DFT results

Rb4Au2O (C2/m, monoclinic) / SevenNet-l3i5 (machine-learned potential) / incompressibility 12 GPa
TiAl3Cu12 (Fmm2, orthorhombic) / PET-MAD-S 1.6 (machine-learned potential) / incompressibility 139 GPa
Ba4SbBr5 (C2/m, monoclinic) / PET-MAD-S 1.6 (machine-learned potential) / incompressibility 21 GPa
Ta5Nb (R-3m, rhombohedral) / MACE-MPA-0 (machine-learned potential) / incompressibility 220 GPa
zinc molybdenum oxide (C2/c, monoclinic) / rVV10 / incompressibility 60 GPa
CaMg2InO (P4/mmm) / SevenNet-0 (machine-learned potential) / incompressibility 80 GPa
Ca3Ni7SiGe (R3m, rhombohedral) / PBEsol / incompressibility 110 GPa
KGaH2 (Cmcm, orthorhombic) / PET-OMat-S (machine-learned potential) / incompressibility 19 GPa
Ti3MoCu2 (P4/mmm, tetragonal) / r2SCAN / incompressibility 148 GPa
V6RhNi (Pm-3, cubic) / r2SCAN / incompressibility 223 GPa
BaCaHgBi2 (Cmc2_1, orthorhombic) / r2SCAN / incompressibility 33 GPa
ScZr5Zn4 (P4/mmm) / PET-MAD-S 1.6 (machine-learned potential) (remark: doubtful: it relaxed to a cell whose proportions differ from the given one's by over 8%) / incompressibility 93 GPa
LaAuPH (P3m1, trigonal) / PET-OMat-S+D3(BJ) (machine-learned potential) / incompressibility 91 GPa
Y2AlN3 (C2/m) / MACE-MPA-0 (machine-learned potential) / incompressibility 152 GPa
Mg8Rh2Au (C2/m) / PBEsol / incompressibility 64 GPa
CoPt3Se6 (R-3, rhombohedral) / PET-OMat-S (machine-learned potential) / incompressibility 58 GPa